DFT results

Compound  Case  Theory  Remark  Log10 of the equilibrium fractional coverage by the intact molecule, ignoring reactions (250 °C)
amorphous SiO2 with 4.1 Si-CH3 per nm²  butanethiol adsorbed, 1.45 nm² cell, gas at 10 Pa  transition-state theory on ωB97M-V//r2SCAN+rVV10  not checked against measurements; one patch of a glass that a learned potential made; the slab may have a lower form  -7.2